Within PBEsol, the (100) facet of tetragonal VRuNiGa [I-4m2, #119] (slab thickness = 5.7 Å) is found to have an electronic density of states near the Fermi level (within about 0.2 eV) of 0.953 states/eV per atom.

Within vdW-DF3-opt1, a 2D sheet of rhombohedral InAlTe3 [R3m, #160] (2 layers thick) is found to have an electronic density of states near the Fermi level (within about 0.2 eV) of 0.355 states/eV per atom.

Within PBEsol, monoclinic La2PtSn2 [C2/m, #12] is found to have an electronic density of states near the Fermi level (within about 0.2 eV) of 0.639 states/eV per atom, a Voigt–Reuss–Hill shear modulus of 34.55 GPa, a Hill-averaged Young's modulus of 90.40 GPa, a ν (Hill average) of 0.308, a longitudinal acoustic velocity (polycrystalline average) of 3.740 km/s and a transverse wave speed cT in a polycrystalline solid of 1.969 km/s.

rhombohedral Nb6Fe7 [R-3m, #166] was studied in PBEsol, where its lattice parameter along the a axis equals 4.804 Å and its c-axis lattice parameter equals 26.33 Å.

The point defect Ti_{Al} in tetragonal ordered AlP0.75As0.25 [I-42m, #121] (site fraction 1/16) was studied in HSE06, where its calculated ε(lowest unoccupied) − ε(highest occupied) equals 1.595 eV, its total magnetic moment per cell equals 1 μB and its largest atomic spin magnetic moment equals 0.854 μB.

The (10-10) facet of rhombohedral Sc4Rh2NiGa [R-3m, #166] (slab thickness = 3.9 Å) was studied in HSE06, where its electronic density of states near the Fermi level (within about 0.2 eV) equals 0.521 states/eV per atom.

rhombohedral ordered CoSe1.25S0.75 [R3, #146] was studied in SCAN (remark: doubtful: it includes the strain energy of another functional's geometry), where its excess enthalpy over a mechanical mixture of Pa-3 CoS2 and Pa-3 CoSe2 equals 69.63 meV atom⁻¹.

As measured, undoped ZrO2 (phase not stated) has a band gap of 5.8 eV (indirect). The neutral point defect V_{Zr} (site 2 of 2) in monoclinic ZrO2 (zirconia) [C2/m, #12] (36-atom simulation cell) was studied in PBEsol (remark: doubtful: two programs disagree under PBEsol), where its calculated widest gap in the density of states around EF equals 3.561 eV.

Within MVS, a (11-20)-oriented film of Gd2O3 (gadolinium oxide) (~7 Å thick, outermost Gd replaced by La) is found to have a largest atomic spin magnetic moment of 6.751 μB.

Within r²SCAN+rVV10, a 2D sheet of trigonal Li2HfBr6 [P-31m, #162] (1 layer thick) is found to have a conduction band minimum below the vacuum level of 3.82 eV.

A 2D sheet of trigonal HgGaTeI [P3m1, #156] (1 layer thick) was studied in HSE06+D3 (remark: doubtful), where its ionization potential equals 6.00 eV.

Within rMS-RPBEl, rhombohedral MnNiSe3 [R-3, #148] is found to have a net magnetic moment μ of 0.46 μB per atom.